{"formula": "Mn-Co-Al-Sn compound Mn₂Co₄AlSn", "sg": "C2/m", "xc": "GGA-PBEsol", "magnetization M [μ_B/atom]": 1.13}